Q: What does MS2 give for Cs2PbSnBr2Cl4 (space group I4/mmm) (remark: doubtful: it includes the strain energy of another functional's geometry)?
A: The excess enthalpy over a mechanical mixture of Fm-3m Cs2PbSnBr6 and Fm-3m Cs2PbSnCl6 is 2.282 meV atom⁻¹.